| compound | space group | system | method | remark | surface energy [J/m2] |
|---|---|---|---|---|---|
| MgTl2SiTe4 | I-42m | (100) surface, 4.2 Å film | HSE06 | - | 0.17 |
| Mg3LaY2Ir3 | Amm2 | (010) surface, 12.5 Å film | HSE12 | doubtful: it includes the strain energy of another functional's geometry | 1.28 |
| Rb₂ReCl₆(1 1 1) slab | Fm3̄m | 23.0 Å slab | HSEsol | not the ground state; doubtful: it includes the strain energy of another functional's geometry | 0.07 |
| FeCoGaSi(1 1 0) slab | F4̄3m | 3.9 Å slab | r²SCAN | doubtful: the cells may be in different spin or electronic states, so their differences needn't come from the stated change | 1.28 |